Computed values

Within optB88-vdW//rev-vdW-DF2, the reaction MoO2(acac)* → MoO(acac)* + O* on Mo(110) (acac: acetylacetonate) (remark: this method puts whole depositions too far uphill) is found to have an energy of reaction with all species adsorbed separately of -1.00 eV.
Within r²SCAN+rVV10//rev-vdW-DF2, the reaction Ru(dmbd)(CO)3* → Ru(dmbd)(CO)2* + CO* on Ru(0001) (dmbd: 2,3-dimethylbutadiene) (remark: this method puts whole depositions too far uphill; a ligand is bound by another atom than usual) is found to have an energy of reaction with all species adsorbed separately of -0.44 eV.
Within ωB97M-V//r²SCAN+rVV10, the reaction Ru(tmm)(CO)3 → Ru(tmm)(CO)2* + CO (Ru(tmm)(CO)3 = tricarbonyl(trimethylenemethane)ruthenium) at a full inhibitor layer of butanoic acid (bound by nPrCOOH + OH* → C4H7O2* + H2O; 3.4 per nm²), less one molecule per cell, on amorphous SiO2 with 4.1 OH per nm² (1.45 nm² cell) (remark: not checked against measurements; one patch of a glass that a learned potential made; the slab has a lower form) is found to have a reaction energy from the separated reactants to the adsorbed products of 0.50 eV and an energy of the separated products relative to the separated reactants of 0.64 eV.